Q: What does r2SCAN+rVV10 give for TlYTe2 (P63/mmc)?
A: The heat of formation is -1.24 eV atom⁻¹.

Q: What does r2SCAN meta-GGA give for HfTa₃VC₅ (Cm, No. 8)?
A: The heat of formation is -0.72 eV atom⁻¹.

Task: estimate the r2SCAN meta-GGA result for Co3SiH (I4/mcm).
Answer: heat of formation -0.15 eV atom⁻¹

Task: estimate the r2SCAN meta-GGA result for BaTaSbO₆ (P6̄c2, No. 188).
Answer: heat of formation -2.64 eV atom⁻¹